First-principles data

We ran RPBE//rev-vdW-DF2 on the reaction CH3OH* → CH3O* + H* on Ru(10-15) precovered with 2.4 Me-amd per nm² (1.69 nm² cell, Me-amd: N,N'-dimethylacetamidinate) and found that its reverse Ea relative to isolated adsorbed products is 0.57 eV.

When the first intermediate (INT1) of the HF2⁻-induced Si-Si bond cleavage in SiH(SiH3)2-SiH3 (silicon cluster model) in water (6 further explicit waters, etchant at 1 mol/L, associative path; at this point: adduct) is calculated with B3LYP-D4/C-PCM, the silicon–silicon separation along the bond to the leaving group is 2.491 Å, the new Si–F bond length is 1.874 Å and the angle θ between the newly formed bond and the bond to the leaving group (LG) is 175 °.

When a phosphorus-for-silicon substitution neighboring a silicon-site vacancy (PSi–VSi) in α-quartz SiO2 in P3221 (spin-polarized, total moment 1 μB at charge state 0 and 0 μB at charge state -1, not the lowest-energy structure but a metastable one at charge state -1) is calculated with DFT-HSE06 (remark: one vibration describes it poorly; such barriers missed their lab check, and real ones can be far lower), the classical barrier for hole capture at charge state -1 (configuration-coordinate diagram) is 1.91 eV and the Marcus hole-capture barrier, q = -1 is 0.54 eV.

We ran DFT-r2SCAN on an O atom (bonded to 1 In, 1 Ga and 2 Zn; to 1 In, 1 Ga and 1 Zn without the defect; 3.83 Å from the defect) at an O vacancy (charge +2; the missing O was bonded to 2 Ga and 1 Zn; nearest metals Ga at 1.4 Å, Zn at 2.2 Å, Ga at 2.5 Å, Zn at 2.7 Å and Zn at 2.8 Å) in amorphous In-Ga-Zn oxide (In:Ga:Zn = 2:1:3) (remark: such values missed their lab check; a learned potential made the glass; includes a lasting rearrangement of the glass; the sign means little, as η is near 1) and found that its ¹⁷O QCC (C_Q) is 3.13 MHz and its electric-field-gradient (EFG) asymmetry η is 0.95.

When Br-adsorbed ZrN(100) (θ = 2.4 Br/nm², initially adsorbate-free surface) (simulation cell with a 0.84 nm² cross-section parallel to the surface) is calculated with RPBE//r2SCAN+rVV10, the work function is 4.51 eV and the shift in work function (ΔΦ) caused by the surface modification is 2.39 eV.

When an O atom (in CH3AlClO3; bonded to C and O; accepting an H bond from O) of the adsorbed product of the step O-AlMeCl* + O3 → O-AlCl(OOOMe)* (earlier: AlMe2Cl monomer binds at O-H and loses Me as CH4) on hydroxylated α-Al2O3(0001), with 15.3 bridging OH per nm² (coverage 0.73 per nm²) is calculated with r2SCAN on r2SCAN+rVV10 geometries (remark: the product may have lower forms; less sure, as electrons probably drifted into a level that the hole pulls down), the O Bader charge (core-hole state, incl. hole charge) is -0.37 e and the gain in QTAIM electron population of the adsorbate due to the core hole (exaggerates the charge transfer) is 0.16.

When C on B's site next to interstitial H in BN in F-43m (charge -2, C1 but nearly Cs symmetry, local vibrational mode: the 2nd highest of 3, a bend or wag of H across its bond to C) is calculated with HSE06 at r2SCAN's lattice, the mode frequency (harmonic) is 1634 cm-1.

We ran PBE0-D3(BJ)/SMD//B3LYP-D4 on the oxidation of the Si–Ge bond in SiGe (modeled by the cluster Si(OH)3-GeH3) by H2O2 combined with NH3 in aqueous solution (stepwise oxidation by 1 molar preassociated etchant with 3 added explicit waters) (remark: this method missed its lab check; the change with temperature is unreliable; ωB97M-V's barriers for Ge and SiGe are far above those from measured etch rates) and found that its log₁₀(k_TST/s⁻¹) per bond (80 °C, [preassociated etchant] = 1 M) is 3.2.

We ran DFT-HSE06 on a phosphorus-for-silicon substitution neighboring a titanium-for-silicon substitution (PSi–TiSi) in β-Si3N4 in P63/m (charge -2, spin 1/2, about C1 symmetry, nucleus: Si with 4 N at 1.67 to 1.75 Å, 3.1 Å from the atom with the most spin) (remark: the isotropic part lacks core polarization) and found that its ²⁹Si isotropic hyperfine coupling constant is -17.7 MHz and its ²⁹Si dipolar hyperfine coupling T (A∥ = a_iso + 2T) is -1.17 MHz.

When an iridium-for-boron substitution (IrB) in Al7BN8 in Cm (ordered phase of the alloy) is calculated with G₀W₀@r2SCAN + r2SCAN relaxation energies (remark: spin-orbit coupling matters here, and is left out; less sure for a partly filled d or f shell; the host's gap may be too narrow; not converged with the cell's size; not checked against measurements), the (+2/+1) charge transition level above the VBM is 1.48 eV.

When the band of the antisymmetric Al-N stretch of NH bonded to three Al (one mode per cell) at the reacting site before the step O-H* + HfCl4 → O-HfCl3* + HCl on AlN(10-10) fully covered with Al–OH and N–H groups (one adsorbate per top-layer Al or N) (cell covering 0.9 square nanometres) is calculated with r2SCAN+rVV10 (remark: not checked against measurements; less sure, as it couples to atoms that were held), the absolute IR intensity A per cell (E-field perpendicular to the surface) is 0.6 km/mol.

We ran r2SCAN + defect scattering theory on Ar on Ru's site near Ru on Al's site in RuAl in Pm-3m (remark: not checked against measurements; it's magnetic in only some functionals) and found that its dilute-limit defect resistivity per at.% is 17.0 μΩ cm per at.%.

We ran DFT-r2SCAN on a nitrogen-for-oxygen substitution neighboring a silicon-for-lanthanum substitution (NO–SiLa) in hexagonal La2O3 in P-3m1 (+2 charge state, on the oxygen site with 4 lanthanum neighbors between 2.37 and 2.45 Å) (remark: such values missed their lab check, which had only other elements) and found that its initial-state La 3d core-level shift ΔEB with respect to the perfect crystal for the atom at 2.9 Å from the defect centre is 0.26 eV, its lanthanum 3d initial-state core-level shift (CLS) in binding energy with respect to the pristine crystal, for the one atom with the lower value among 2 inequivalent types 3.3 Å from the center of the defect is 0.11 eV, its La 3d BE shift vs. defect-free bulk in the initial-state approximation (single atom 3.3 Å from the defect centre, higher-valued of 2 environments at this distance) is 0.23 eV, its initial-state La 3d core-level shift ΔEB with respect to the perfect crystal for the atom at 3.4 Å from the defect centre is 0.10 eV, its initial-state La 3d core-level shift ΔEB with respect to the perfect crystal for the atom at 3.8 Å from the defect centre is 0.50 eV and its initial-state La 3d core-level shift ΔEB with respect to the perfect crystal for the atom at 4.1 Å from the defect centre is 0.27 eV.

When one fluorine atom introduced into the amorphous Ta75Si25 structure (in one cell, at the highest saddle of the easiest endless path, with nearby atoms Ta 2.08, Ta 2.11, Ta 2.16, Ta 2.63 Å away) is calculated with DFT-r2SCAN (remark: a learned potential made the glass), the q_Bader(F) is -0.86 e, the approximate partial volume of F is 8.7 Å3 and the maximum host-atom displacement (Ta atom) is 0.40 Å.

When the recoil ejection of F from the surface of initially bare Mo(100), then modified (added F: 10.1 per nm²) (kick along the outward normal to the F atom, which has 2 F-Mo bonds to the surface and is outermost, 0.79 nm² cell at 0 K, one trajectory after a recoil of 5.968 eV) is calculated with r2SCAN molecular dynamics, the peak pull-back force F_max(F) is 3.09 eV/Å, the height of the F atom above its initial position when the force peaks is 0.63 Å, the polar ejection angle θ as the F clears the surface is 0 °, the in-plane Ek of the F recoil as it escapes the surface is 0.00 eV, the substrate kinetic energy as the fluorine atom escapes from the surface is 0.09 eV and the maximum slab-atom displacement d_max as the F clears the surface is 0.08 Å.

When an intermediate of the gas-phase ligand exchange Zr(CH3)F3 + Al(CH3)3 → Zr(CH3)2F2 + Al(CH3)2F (singlet, with both the old and the new bonds, off the path) is calculated with ωB97X-D3(BJ), the separation of the aluminum and fluorine atoms between which the reaction forms a bond is 1.80 Å and the Mayer bond index of the Al-F bond that the reaction creates is 0.66.